Computed values

GaBN₂ (space group R3m, #160), P = 5 GPa by DFT (PBEsol) → theoretical minimum vertical band gap 3.401 eV
Mg₂H₂O₃, two-dimensional (2D) nanosheet, isotropic in-plane strain of +3% by PET-OMat-S+D3(BJ) (machine-learned potential) → lowest Γ-point phonon frequency excluding acoustic modes (imaginary reported as negative) 137.0 cm^-1
CrTiN2 (space group P4/mmm), +3.6% uniaxial strain along [001], other dimensions held by DFT (r2SCAN) → magnetic moment 0.66 μB per atom
Li₂Mn₃TeO₈ (space group P6₃mc, #186) by PBE+U → a-axis lattice constant 6.058 angstrom, lattice parameter c 9.887 angstrom
SrMgHfTiO6 (space group F-43m), at 8 GPa by DFT (PBEsol) → a-axis lattice constant 7.802 angstrom, crystallographic density Dx 6.074 g/cm3, average nearest-neighbor distance ⟨dNN⟩ 2.081 angstrom, min. O–1NN distance 1.899 angstrom, longest center-to-vertex distance in the O coordination polyhedron 2.002 angstrom, relative volume change -3.936 %
TiRhCoAl (space group Pmmm, #47) by DFT (PBEsol) → volume 13.0 Å3/atom
InGaAl₂O₆ (space group R3, #146), -2% isotropic strain within the (101̄0) plane by MACE-MPA-0 (machine-learned potential) → energy relative to the unstrained structure 8.831 meV per atom, average in-plane stress (tensile positive) -7.216 GPa
Rb₄GaVF₁₂ (space group P3̄m1, #164), under uniaxial strain of +3% in the [0001] direction, other dimensions fixed by DFT (PBEsol) → low-frequency dielectric constant 7.5